Computed values

Sc$_4$BiSb$_3$ (space group Cmmm) was studied in GGA-PBEsol, where its density of states within about 0.2 eV of the Fermi energy equals 0.192 states/eV per atom, its Voigt–Reuss–Hill shear modulus equals 36.81 GPa, its Young's modulus E in the Hill approximation equals 94.05 GPa, its Poisson's ratio (Voigt–Reuss–Hill average) equals 0.278, its longitudinal sound velocity v$_l$ (polycrystalline) equals 4.357 km s⁻¹ and its polycrystalline transverse sound velocity equals 2.418 km s⁻¹.